AlYLa (I4mm, tetragonal) | DFT (r2SCAN) | ΔE_f -0.24 eV/atom
AlGa4Ag3Sr2 (P-4m2, tetragonal) | DFT (r2SCAN) | ΔE_f -0.35 eV/atom
Sn2CuHf (P4/nmm, tetragonal) | DFT (r2SCAN) | ΔE_f -0.20 eV/atom
Ra2RbAtO6 (R-3, rhombohedral) | DFT (r2SCAN) | ΔE_f -1.70 eV/atom
Cs2TeS2 (Cmc21, orthorhombic) | r2SCAN+rVV10 | ΔE_f -1.04 eV/atom
InPt9Pd2 (P4/mmm, tetragonal) | DFT (r2SCAN) | ΔE_f -0.17 eV/atom
VCu2AgSe4 (P-42m, tetragonal) | DFT (r2SCAN) | ΔE_f -0.52 eV/atom
AlFeO4 (I41md, tetragonal) | r2SCAN+U | ΔE_f -1.93 eV/atom
Ti2Pr6O6S7 (P21/m, monoclinic) | DFT (r2SCAN) | ΔE_f -2.89 eV/atom
Na4OIBr (I4mm, tetragonal) | DFT (r2SCAN) | ΔE_f -1.54 eV/atom
PuUK2O6 (Fm-3m, cubic) | DFT (r2SCAN) | ΔE_f -3.03 eV/atom
Nb4Zr2C3P3 (C2/c, monoclinic) | DFT (r2SCAN) | ΔE_f -1.02 eV/atom
Rb2HfO2(OH)2 (C2/m) | DFT (r2SCAN) | ΔE_f -2.17 eV/atom
MgPdCuGa (F-43m) | DFT (r2SCAN) | ΔE_f -0.42 eV/atom
CuSbF7 (Imma, orthorhombic) | r2SCAN+U | ΔE_f -2.29 eV/atom
pentamagnesium digallide (Ibam, orthorhombic) | DFT (r2SCAN) | ΔE_f -0.14 eV/atom; vs measured: formation enthalpy = -48.53 kJ/mol (derived from measured fusion and liquid mixing enthalpies, fusion and mixing calorimetry)
PtNb6Ta (Pm-3, cubic) | DFT (r2SCAN) | ΔE_f -0.23 eV/atom
ZrGeMoO6 (P42nm, tetragonal) | r2SCAN+U | ΔE_f -2.52 eV/atom
CsBa2Nb3O10 (P4/mmm) | DFT (r2SCAN) | ΔE_f -3.05 eV/atom
GdNa9Ge4S12 (C2, monoclinic) | DFT (r2SCAN) | ΔE_f -1.21 eV/atom
AlMn3Ti4 (P4/mmm, tetragonal) | DFT (r2SCAN) | ΔE_f -0.22 eV/atom
Na5I4Cl (I4/mmm, tetragonal) | r2SCAN+rVV10 | ΔE_f -1.58 eV/atom
Y2LaSr3Te6 (C2/m, monoclinic) | r2SCAN+rVV10 | ΔE_f -1.81 eV/atom
Pt4Fe3V2 (C2/m, monoclinic) | DFT (r2SCAN) | ΔE_f -0.45 eV/atom